Simulation summary

* the asymmetric 40.5° grain boundary (5 -14 3)/(-5 -13 6) (Σ23) in CsCl-type RhAl: r2SCAN meta-GGA (remark: not checked against measurements) grain boundary energy 1.72 J/m²
* Σ65 (740)[001] symmetric tilt grain boundary in fcc Ir: r2SCAN meta-GGA (remark: this method missed its lab check) grain boundary energy 1.933 J/m², excess volume per area 0.40 Å
* Σ33 (225)[1-10] symmetric tilt grain boundary in diamond-cubic Si: r2SCAN meta-GGA (remark: not checked against measurements) grain boundary energy 0.779 J/m², excess volume per area 0.07 Å
* Σ3 [1-10] (44-5)/(-2-27) asymmetrical tilt grain boundary in bcc tungsten: DFT (PBEsol) (remark: the same calculation in r2SCAN missed its lab check) grain boundary energy 1.143 J/m²
* Σ13 (431)/[-111] symmetric tilt CSL boundary in an fcc Al bicrystal: RPBE (remark: the same calculation in r2SCAN missed its lab check) grain boundary energy 0.471 J/m²
* the Σ15 (5-12)[11-2] symmetric tilt grain boundary in bcc Fe: r2SCAN meta-GGA (remark: this method missed its lab check; r2SCAN probably overstates its magnetism) grain boundary energy 1.393 J/m², excess volume per area 0.38 Å
* the asymmetric 70° grain boundary (1 -1 0)/(5 -1 -12) in C11b MoSi2: DFT (PBEsol) (remark: not checked against measurements) grain boundary energy 1.73 J/m²
* the asymmetric 27.8° grain boundary (2 -8 7)/(-10 4 1) (Σ13) in L12 Al3Lu: DFT (PBEsol) (remark: not checked against measurements; a lower structure may exist) grain boundary energy 1.01 J/m²
* [1-10] asymmetric tilt boundary Σ9(111)/(-1-15) of fcc Rh: r2SCAN meta-GGA (remark: this method missed its lab check) grain boundary energy 1.243 J/m², excess volume per area 0.23 Å
* (413) twin boundary of C11b-WSi2: RPBE (remark: not checked against measurements) grain boundary energy 2.024 J/m²
* Σ11 (332)[1-10] symmetric tilt grain boundary in diamond-cubic Ge: DFT (PBEsol) (remark: not checked against measurements; may depend on the cell's size) grain boundary energy 0.304 J/m²
* the Σ17 (334)[1-10] symmetric tilt grain boundary in bcc Nb: RPBE (remark: the same calculation in r2SCAN missed its lab check) grain boundary energy 1.075 J/m²
* Σ93 (825)[11-2] symmetric tilt grain boundary in fcc Cu: RPBE (remark: the same calculation in r2SCAN missed its lab check) grain boundary energy 0.731 J/m²
* (-203) twin interface in beta-Ga2O3: r2SCAN meta-GGA (remark: not checked against measurements; may depend on the cell's size) grain boundary energy 1.000 J/m², excess volume per area 0.19 Å
* the Σ5 (310)[001] symmetric tilt grain boundary in fcc Ag: DFT (PBEsol) (remark: the same calculation in r2SCAN missed its lab check) grain boundary energy 0.659 J/m²
* the (11-22)[1-100] symmetric tilt grain boundary in hcp Os: r2SCAN meta-GGA (remark: this method missed its lab check) grain boundary energy 0.894 J/m², excess volume per area 0.14 Å
* asymmetric 105° grain boundary (-1 -7 0)/(0 0 1) in C49 ZrSi2: r2SCAN meta-GGA (remark: not checked against measurements) grain boundary energy 0.61 J/m²
* Σ75 (7-51)[11-2] symmetric tilt grain boundary in bcc Mo: DFT (PBEsol) (remark: the same calculation in r2SCAN missed its lab check) grain boundary energy 2.014 J/m²
* asymmetric 54.0° grain boundary (-2 -11 8)/(-4 -1 2) (Σ63) in L12 Al3Sc: r2SCAN meta-GGA (remark: not checked against measurements) grain boundary energy 1.17 J/m²
* rock-salt TaC Σ3 (110)/(114)[1-10] asymmetric tilt grain boundary: DFT (PBEsol) (remark: not checked against measurements) grain boundary energy 1.508 J/m²
* Σ59 (7-13)[11-2] symmetric tilt grain boundary in rock-salt MgO: DFT (PBEsol) (remark: not checked against measurements) grain boundary energy 2.162 J/m²
* the Σ7 (41-50) twin boundary in WC-type TaN: r2SCAN meta-GGA (remark: not checked against measurements; a lower structure may exist) grain boundary energy 2.316 J/m², excess volume per area 0.27 Å
* (013) twin boundary in monoclinic HfO2: DFT (PBEsol) (remark: not checked against measurements; a lower structure may exist; may depend on the cell's size) grain boundary energy 1.305 J/m²
* [11-2] symmetric tilt boundary Σ83 (735) in face-centred cubic gold: DFT (PBEsol) (remark: the same calculation in r2SCAN missed its lab check) grain boundary energy 0.514 J/m²